Crystal  Symmetry  Case  Functional  Remark  Substitutional energy [eV]
V₂MoFe  P4/mmm, tetragonal  substitutional Co on the Fe site (Co_Fe), 1 out of 8  r²SCAN  doubtful: the cells may be in different spin or electronic states, so their differences needn't come from the stated change  -2.1